First-principles data

When wz-AlN:Be,Ti with 25% Be and 25% Ti as percentages of all cation sites (no applied stress, one quasirandom Al24Be12Ti12N48 supercell, lowest-energy route found for polarity inversion of 48 f.u., path unconstrained) is calculated with PBEsol (remark: not checked against measurements), the switching barrier E_b is 52.0 meV per formula unit.
When wz-AlN:B,Lu with 4.17% B and 4.17% Lu as percentages of all cation sites (zero stress, one Al44B2Lu2N48 SQS supercell, coherent switching path through the planar layered-hexagonal structure) is calculated with LDA (remark: not checked against measurements), the switching barrier E_b is 217.8 meV per formula unit, the end-point energy difference of the switching path (final minus initial) at fixed dopant arrangement is -1.1 meV per formula unit and the half of the polarisation reversal 2P_s along the c-axis is 135.6 μC/cm².
We ran HSE06 on r2SCAN+rVV10 geometries on wz-AlN:Mg,Si with 8.33% Mg and 8.33% Si as percentages of all cation sites ((0001) film, -2% biaxial strain, one Al40Mg4Si4N48 SQS, lowest-barrier unconstrained switching path found, 48 f.u.) (remark: not checked against measurements) and found that its switching barrier E_b is 86.5 meV per formula unit.
We ran r2SCAN on polar orthorhombic (Pca21) ZrO2 with Y on 6.25% of the cation sites and V on 6.25% of the cation sites (zero external stress, single Zr28Y2V2O64 SQS cell, concerted ferroelectric switching via tetragonal geometry) (remark: not checked against measurements; probably an upper bound) and found that its switching barrier E_b is 4.5 meV per formula unit.
We ran PBEsol on Pca2₁ HfO2 with 6.25% La on cation sites, compensated by vacancies on 1.56% of O sites ((111) film, -1% biaxial strain, one Hf30La2O63 SQS, lowest-barrier unconstrained switching path found, 32 f.u.) (remark: not checked against measurements) and found that its switching barrier E_b is 38.9 meV per formula unit.
We ran r2SCAN on polar orthorhombic (Pca21) HfO2 with Al on 12.5% of the cation sites and Mo on 6.25% of the cation sites (zero stress, single Hf26Al4Mo2O64 SQS cell, homogeneous polarization switching with polar and spacer layers interchanged) (remark: not checked against measurements) and found that its switching barrier E_b is 3.6 meV per formula unit, its end-point energy difference of the switching path (final minus initial) at fixed dopant arrangement is -25.8 meV per formula unit and its half of the polarisation reversal 2P_s along the c-axis is 30.8 μC/cm².
We ran LDA on wurtzite ZnS with 50% Mg on the cation sublattice (zero stress, one Zn24Mg24S48 SQS supercell, coherent switching path through the planar layered-hexagonal structure) (remark: not checked against measurements) and found that its switching barrier E_b is 188.7 meV per formula unit and its end-point energy difference of the switching path (final minus initial) at fixed dopant arrangement is 0.1 meV per formula unit.
When polar orthorhombic (Pca21) Hf0.5Zr0.5O2 with Sr on 6.25% of the cation sites and Ta on 12.5% of the cation sites (zero stress, single Hf13Zr13Ta4Sr2O64 SQS cell, homogeneous polarization switching with polar and spacer layers interchanged) is calculated with PBEsol (remark: not checked against measurements; another path to the same state is lower), the switching barrier E_b is 60.9 meV per formula unit.
We ran r2SCAN on substoichiometric polar Pca2_1 ZrO2 with uncompensated oxygen vacancies occupying 3.12% of the O sublattice (biaxially strained (0%) (111) film, Zr32O62 cell, single-domain polarization reversal passing through the tetragonal phase) (remark: not checked against measurements) and found that its switching barrier E_b is 42.7 meV per formula unit, its end-point energy difference of the switching path (final minus initial) at fixed dopant arrangement is 0.1 meV per formula unit and its half of the polarisation reversal 2P_s along the c-axis is 53.7 μC/cm².
We ran r2SCAN on Pca2₁ Hf0.5Zr0.5O2 with 3.12% Ba on cation sites, compensated by vacancies on 1.56% of O sites ((111)-oriented film at -2% epitaxial strain, biaxial, one Zr16Hf15BaO63 special quasirandom structure, uniform switching through the Pbcm phase, oxygen ions passing through the cation planes) (remark: not checked against measurements) and found that its switching barrier E_b is 136.5 meV per formula unit, its end-point energy difference of the switching path (final minus initial) at fixed dopant arrangement is -4.2 meV per formula unit and its half of the polarisation reversal 2P_s along the c-axis is 63.2 μC/cm².
When polar orthorhombic (Pca21) ZrO2 with Sn on 6.25% of the cation sites (ε = 0% (biaxial), (111) film, Zr30Sn2O64 SQS supercell, uniform P reversal, spacer and polar layers trading places) is calculated with r2SCAN (remark: not checked against measurements), the switching barrier E_b is 36.8 meV per formula unit, the end-point energy difference of the switching path (final minus initial) at fixed dopant arrangement is 0.0 meV per formula unit and the half of the polarisation reversal 2P_s along the c-axis is 48.6 μC/cm².
When wurtzite ZnO with 16.7% Co on the cation sublattice (no applied stress, one quasirandom Zn40Co8O48 supercell, lowest-energy route found for polarity inversion of 48 f.u., path unconstrained) is calculated with r2SCAN+rVV10 (remark: not checked against measurements; a structure has almost no gap, so the k-mesh may be too coarse), the switching barrier E_b is 67.3 meV per formula unit.
We ran HSE06 on r2SCAN+rVV10 geometries on polar orthorhombic (Pca21) ZrO2 with Ca on 6.25% of the cation sites and Nb on 12.5% of the cation sites (zero external stress, single Zr26Nb4Ca2O64 SQS cell, concerted ferroelectric switching via tetragonal geometry) (remark: not checked against measurements) and found that its switching barrier E_b is 27.9 meV per formula unit.
When Pca2₁ HfO2 with 12.5% Tb on cation sites, compensated by vacancies on 3.12% of O sites (fully relaxed, one Hf28Tb4O62 SQS, uniform shift-across (SA) switching path through Pbcm, O passing through the cation planes) is calculated with HSE06 on r2SCAN+rVV10 geometries (remark: not checked against measurements), the switching barrier E_b is 202.9 meV per formula unit.
When Sc-substituted wurtzite Zn0.67Mg0.33O (cation-site fraction 8.33%) with compensating cation vacancies (cation-site fraction 4.17%) (no applied stress, one quasirandom Zn26Mg16Sc4O48 supercell, lowest-energy route found for polarity inversion of 48 f.u., path unconstrained) is calculated with LDA (remark: not checked against measurements; its saddle is one of uniform reversal), the switching barrier E_b is 15.0 meV per formula unit.
When Pca2₁ HfO2 with 6.25% Y on cation sites, compensated by vacancies on 1.56% of O sites (ε = -3% (biaxial), (001) film, Hf30Y2O63 SQS supercell, uniform P reversal, spacer and polar layers trading places) is calculated with r2SCAN (remark: not checked against measurements), the switching barrier E_b is 72.9 meV per formula unit, the end-point energy difference of the switching path (final minus initial) at fixed dopant arrangement is 25.1 meV per formula unit and the half of the polarisation reversal 2P_s along the c-axis is 56.6 μC/cm².
When wurtzite ZnO with Ca on 8.33% of the cation sites ((0001) film at +1% biaxial strain, one quasi-random Zn44Ca4O48 cell, uniform polarization reversal through the layered hexagonal structure) is calculated with LDA (remark: not checked against measurements), the switching barrier E_b is 185.9 meV per formula unit, the end-point energy difference of the switching path (final minus initial) at fixed dopant arrangement is -0.1 meV per formula unit and the half of the polarisation reversal 2P_s along the c-axis is 78.9 μC/cm².
When polar orthorhombic (Pca21) ZrO2 with Ce on 12.5% of the cation sites ((001) film, -2% biaxial strain, one Zr28Ce4O64 SQS, lowest-barrier unconstrained switching path found, 32 f.u.) is calculated with HSE06 on r2SCAN+rVV10 geometries (remark: not checked against measurements), the switching barrier E_b is 18.3 meV per formula unit.
When polar orthorhombic (Pca21) Hf0.5Zr0.5O2 with Sc on 12.5% of the cation sites and compensating vacancies on 3.12% of the O sites ((001) film at 0% biaxial strain, one quasi-random Hf14Zr14Sc4O62 cell, lowest unconstrained path found for polarization reversal in 32 formula units) is calculated with r2SCAN+rVV10 (remark: not checked against measurements), the switching barrier E_b is 23.0 meV per formula unit.
We ran HSE06 on r2SCAN+rVV10 geometries on wz-ZnO:Na,Y with 4.17% Na and 4.17% Y as percentages of all cation sites (no applied stress, one quasirandom Zn44Na2Y2O48 supercell, lowest-energy route found for polarity inversion of 48 f.u., path unconstrained) (remark: not checked against measurements) and found that its switching barrier E_b is 49.6 meV per formula unit.
We ran PBEsol on wz-AlN:Sr,Ti with 8.33% Sr and 8.33% Ti as percentages of all cation sites (zero stress, one Al40Sr4Ti4N48 SQS supercell, coherent switching path through the planar layered-hexagonal structure) (remark: not checked against measurements) and found that its switching barrier E_b is 216.0 meV per formula unit, its end-point energy difference of the switching path (final minus initial) at fixed dopant arrangement is 19.3 meV per formula unit and its half of the polarisation reversal 2P_s along the c-axis is 125.8 μC/cm².
We ran r2SCAN on wurtzite ZnO with Cd on 25% of the cation sites ((0001) film at -3% biaxial strain, one quasi-random Zn36Cd12O48 cell, lowest unconstrained path found for polarization reversal in 48 formula units) (remark: not checked against measurements) and found that its switching barrier E_b is 65.1 meV per formula unit.
We ran PBEsol on wurtzite GaN with 33.3% Lu on the cation sublattice (uniform switching path through layered-hexagonal, (0001) film, ε_biax = +1%, one quasirandom Ga32Lu16N48 cell) (remark: not checked against measurements) and found that its switching barrier E_b is 275.5 meV per formula unit, its end-point energy difference of the switching path (final minus initial) at fixed dopant arrangement is 1.3 meV per formula unit and its half of the polarisation reversal 2P_s along the c-axis is 106.4 μC/cm².
We ran HSE06 on r2SCAN+rVV10 geometries on wz-AlN:Mg,Ti with 8.33% Mg and 8.33% Ti as percentages of all cation sites ((0001) film, +2% biaxial strain, one Al40Mg4Ti4N48 SQS, lowest-barrier unconstrained switching path found, 48 f.u.) (remark: not checked against measurements) and found that its switching barrier E_b is 69.4 meV per formula unit.